Computed values

DFT (r2SCAN) predicts that Al substituting for Ga (site 2 of 3) in Y2Pt3PdGa4 (C222) (1 in 12) has a near-Fermi-level density of states (DOS, window half-width ≈ 0.4 eV) of 0.513 states/eV per atom. rev-vdW-DF2 gives TiAsSe4 (#10) a near-Fermi-level density of states (DOS, window half-width ≈ 0.4 eV) of 0.468 states/eV per atom. HSE03 gives Se(O) in LaBaO (#129) (sublattice concentration 1/8) (remark: doubtful: a reported test of magnetic order or of stability may not show what is said of it) a near-Fermi-level density of states (DOS, window half-width ≈ 0.4 eV) of 0.904 states/eV per atom. r²SCAN+SOC gives Zn2CuPt9 (#123) a near-Fermi-level density of states (DOS, window half-width ≈ 0.4 eV) of 0.742 states/eV per atom. OFR2 gives Pb(Ag) (next to 5 Ag and 7 Al) in Al5Ag4 (#12) (sublattice concentration 1/12) a near-Fermi-level density of states (DOS, window half-width ≈ 0.4 eV) of 0.321 states/eV per atom. r²SCAN+D3(BJ) gives neutral Va(As) (site 4 of 4) in As8Te3 (#12) (33-atom supercell) (remark: doubtful: the average over energy may be far from the value at the Fermi level itself, and can even change the other way) a near-Fermi-level density of states (DOS, window half-width ≈ 0.4 eV) of 0.268 states/eV per atom. DFT (r2SCAN) gives Ga6CuSr (#123) a near-Fermi-level density of states (DOS, window half-width ≈ 0.4 eV) of 0.237 states/eV per atom. DFT (PBEsol) predicts that Al3Hf12Mg (#123) has a near-Fermi-level density of states (DOS, window half-width ≈ 0.4 eV) of 0.782 states/eV per atom.